First-principles data

crystal	space group	system	functional	result	experiment
hcp Cu	P63/mmc	(0001) surface, 12.3 Å film	DFT-PBE	work function 4.68 eV	Cu (Fm-3m): work function 4.5 eV (photoelectric)
ThCu2Si2	P4/nmm	(100) surface, 6.1 Å film	DFT-PBEsol	work function 4.10 eV	-
IrCo2(001) slab	C2/c	6.3 Å film	DFT-PBE	work function 5.13 eV	-
titanium monoselenide(001) slab	Pnma	6.2 Å film	DFT (r2SCAN)	density of states within about 0.2 eV of the Fermi energy 0.774 states/eV per atom	-